{"formula": "alpha-Al2O3", "sg": "R-3c", "case": "As on Al's site, charge +1, spin 1/2, about C3 symmetry, nucleus: Al with 6 O at 1.85 to 1.97 Å, 3.54 Å from the atom with the most spin, mean of 3 alike", "xc": "HSE", "remark": "this charge is never the stable one; the isotropic part lacks core polarization", "²⁷Al Fermi contact coupling A_iso [MHz]": 2.98, "b(²⁷Al) = (A∥ − A_iso)/2 [MHz]": 0.61}
{"formula": "wurtzite AlN", "sg": "P63mc", "case": "C on Al's site, charge -2, spin 1/2, about Cs symmetry, nucleus: Al with 4 N at 1.89 to 1.98 Å and 1 C at 2.13 Å, 2.13 Å from the atom with the most spin, mean of 2 alike", "xc": "HSE", "remark": "this charge is never the stable one; the isotropic part lacks core polarization", "²⁷Al Fermi contact coupling A_iso [MHz]": -11.7, "b(²⁷Al) = (A∥ − A_iso)/2 [MHz]": 2.23}